1. LiCa2NiN2(001) surface (P4_2/mnm): DFT (r2SCAN) surface energy 1.19 J/m2
2. Li4NbV2Mo5N12 (P-6): DFT (r2SCAN) density 6.43 g/cm³, cohesive energy 5.41 eV/atom, states at Fermi level 0.155 per eV per atom
3. AlPO4 (P2_1/c): DFT (r2SCAN) energy of formation -2.83 eV/atom; vs measured: AlPO4 (phase not stated): formation enthalpy = -1733.8 kJ/mol (single crystal, 298 K)
4. Li4IrO4 (P2/c): DFT (r2SCAN) volume 9.9 Å³/atom